compound  symmetry  method  result
C6H6Cl2CuN4  P-1  r2SCAN+rVV10  electron effective mass 15.00 m_0
YAg3Se3  R-3  DFT (r2SCAN)  effective mass of holes in the a–b plane 0.86 m_0; m_h* along c 0.47 m_0
KLiCu2Cl4  I222  hybrid DFT (HSE06)  calculated direct band gap 4.57 eV; calculated fundamental gap including spin–orbit effects 3.55 eV
K2LaPaSe4  P2/m  r2SCAN+rVV10  average K Bader charge 0.79 e; average La Bader charge 1.80 e; average Pa Bader charge 1.94 e; average Se Bader charge -1.33 e
Mg4CoZn  I4/mcm  DFT (r2SCAN)  average Bader volume per Mg atom 9.3 Å^3; average Bader volume per Co atom 39.5 Å^3; average Bader volume per Zn atom 35.1 Å^3
Hf3NbZn2  P4/mmm  DFT (r2SCAN)  interband ε_2 at 0.5 eV 46; interband ε_2 at 0.75 eV 28; interband ε_2 at 1 eV 28; interband ε_2 at 1.25 eV 20; interband ε_2 at 1.5 eV 21; interband ε_2 at 2 eV 19
Rb2CuCl7  I4/mmm  r2SCAN+rVV10  electron effective mass in the ab plane 0.36 m_0
Rb2N3  Fdd2  r2SCAN+rVV10  formation energy from the elements -0.1 eV per atom
BaSrInSn  Amm2  DFT (r2SCAN)  reflectance at a wavelength of 450 nm 48 %; reflectance at a wavelength of 550 nm 45 %; reflectance at a wavelength of 633 nm 43 %; reflectance at a wavelength of 650 nm 42 %
Ba2YCrO6  Fm-3m  r2SCAN+U  Cr local moment 0.99 μ_B; O local moment -0.03 μ_B
Na2CuBr4  C2/m  r2SCAN+U+rVV10  net magnetization 0.0 Bohr magnetons per atom
Li2CrV(PO4)2(OH)2  P-1  r2SCAN+U  Cr local moment 2.47 μ_B; V local moment 1.55 μ_B